Computed values

| Compound | Space group | System | Functional | Remark | Result | observed |
|---|---|---|---|---|---|---|
| Li6Cu2ZnGe3 | Imm2 | (010) surface | r²SCAN+rVV10 | - | surface energy 1.09 J/m² | - |
| Sr6La2Al4O15 | Cc | (110) surface | r2SCAN | - | surface energy 1.16 J/m² | - |
| Ta4N5 | I4/m | (001) surface | r2SCAN | - | work function 2.92 eV | - |
| wurtzite-derived BeSiN2 | - | temperature: 300, grain: 20 | r2SCAN | - | lattice thermal conductivity along c at 300 K by the Boltzmann equation in r2SCAN 147.99 W/(m K) | - |
| V2CdO6 | No. 12 | - | r²SCAN+U with the gap of HSE06, with independent particles | - | film's extinction coefficient k at 248 nm 0.79; film's refractive index n at 248 nm 2.83 | - |
| Re3H | No. 167 | - | r2SCAN | - | magnetic moment 0.00 μB per atom | - |
| AlIn3LiP3TeS | No. 44 | temperature: 300 | Boltzmann equation in PET-MAD, on a structure that the potential relaxed and DFT didn't | - | share of the lattice thermal conductivity that is tunnelling between modes at 300 K by the Boltzmann equation in a learned potential 0.63 %; share of the heat-carrying phonons' scattering that is by four-phonon collisions at 300 K by the Boltzmann equation in a learned potential 14.9 %; free path beyond which half of the heat is carried at 300 K by the Boltzmann equation in a learned potential 91.6 nm; lattice thermal conductivity along a at 300 K by the Boltzmann equation in a learned potential 19.17 W/(m K); lattice thermal conductivity along b at 300 K by the Boltzmann equation in a learned potential 16.04 W/(m K); lattice thermal conductivity along c at 300 K by the Boltzmann equation in a learned potential 3.71 W/(m K) | - |
| W3MoS8 | P-6m2 | (10-16) surface | r²SCAN+rVV10 | may be polar | surface energy 1.41 J/m² | - |
| Ti3Ru2OsP3 | Pnma | - | r²SCAN+rVV10 | - | formation energy -1.06 eV per atom | - |
| GeMo4Se8 | F-43m | - | r²SCAN+rVV10 | - | density 6.81 g/cm³; energy above competing phases 73 meV/atom; cohesive energy 4.44 eV/atom; states at Fermi level 0.18 per eV per atom | - |
| RbBa2GeO4F | I4/mcm | - | r2SCAN | - | magnetic moment 0.00 μB per atom | - |
| TaHg3F6 | No. 12 | - | r²SCAN+rVV10 | - | calculated band gap 0.00 eV | TaHg3F6 (phase not stated): band gap = 0 eV (a metal, no gap) |